Simulation summary

[GGA-PBE] Al2 Li3 in #166: density of states within about 0.2 eV of the Fermi level = 0.197 states/eV per atom
[GGA-PBEsol] In3 Y1, slab model of the (111) surface, thickness ≈ 10 Å, Al substituted for the outermost In (remark: doubtful): density of states within about 0.2 eV of the Fermi level = 0.619 states/eV per atom
[GGA-PBE] niobium metal, slab model of the (110) surface, thickness ≈ 9 Å, Ta substituted for the outermost Nb: density of states within about 0.2 eV of the Fermi level = 1.509 states/eV per atom
[GGA-PBE] Mo1 Nb1 W1 in #42: density of states within about 0.2 eV of the Fermi level = 0.488 states/eV per atom, mean Fermi velocity = 7.876 10⁵ m/s
[r2SCAN+rVV10] Cl1 Fe2 P1 in #99, two-dimensional structure, 3-layer (remark: doubtful): density of states within about 0.2 eV of the Fermi level = 0.596 states/eV per atom
[BLYP] Cu3 Sn1 in #194 (remark: doubtful): density of states within about 0.2 eV of the Fermi level = 0.281 states/eV per atom
[GGA-PBE] Ge1 Ni1 Pd1 Si1, slab model of the (010) surface, around 12 Å in thickness, indices relative to the ordered structure's axes, outermost Ge exchanged for Pt: density of states within about 0.2 eV of the Fermi level = 0.501 states/eV per atom
[GGA-PBEsol] ruthenium(IV) oxide (001) surface in #136, thickness t = 10.8 Å: density of states within about 0.2 eV of the Fermi level = 0.435 states/eV per atom
[GGA-PBEsol] Al1 N1 W2 (101̄0) surface in #194, thickness t = 4.9 Å: density of states within about 0.2 eV of the Fermi level = 0.774 states/eV per atom
[vdW-DF-cx] Ag2 Cd1 (100) surface in #71, thickness t = 9.1 Å: density of states within about 0.2 eV of the Fermi level = 0.352 states/eV per atom
[PBE+D3(BJ)] fcc gold: density of states within about 0.2 eV of the Fermi level = 0.280 states/eV per atom, mean Fermi velocity = 13.57 10⁵ m/s
[GGA-PBEsol] Co2 Ge1 Si1 in #12: density of states within about 0.2 eV of the Fermi level = 0.504 states/eV per atom
[rev-vdW-DF2] Hf2 S1 Se1 Te2 in #8: density of states within about 0.2 eV of the Fermi level = 0.121 states/eV per atom
[PW91] Al2 Rh1 Ru1 in #123: density of states within about 0.2 eV of the Fermi level = 0.398 states/eV per atom, mean Fermi velocity = 5.562 10⁵ m/s
[DFT-LDA] As1 Bi1 In2 in #99, two-dimensional structure, 1 layer thick: density of states within about 0.2 eV of the Fermi level = 0.298 states/eV per atom
[GGA-PBE] In1 Sn1 (110) surface in #123, thickness t = 9.4 Å: density of states within about 0.2 eV of the Fermi level = 0.596 states/eV per atom